Calculated properties

Crystal; Case; Functional; Remark; Calculated Tl p in-gap level position (minority spin, mean) relative to the valence band maximum [eV]; Calculated bottom of the Tl p in-gap level in the minority-spin channel, referenced to the valence band maximum [eV]; Calculated upper band edge of the in-gap Tl p level (minority spin) above the VB edge [eV]; Percent occupancy of the minority-spin Tl p level in the forbidden gap [%]; Tl projection of the minority-spin Tl p-like in-gap band [%]
Tl-doped 3C-SiC (F-43m) with 3.12% of the C sites substituted (1.5×10²¹ cm⁻³); periodic charge-neutral doping, pristine r2SCAN lattice constants, SOC not included; LAK on r2SCAN geometries; not checked against measurements; 2.04; 1.67; 2.35; 65; 31